Compound  Space group  System  Method  Remark  Result
LaSr₃Pd  I4mm  -  OFR2  doubtful: the average over energy may be far from the value at the Fermi level itself, and can even change the other way  N(E) within ~0.2 eV of EF 1.070 states/eV per atom
UNCl (uranium nitride chloride)  P4/nmm  uniaxial strain ε = +2% along [001]  DFT (PBEsol)  doubtful  N(E) within ~0.2 eV of EF 1.726 states/eV per atom; spin polarisation near the Fermi level 98.98 %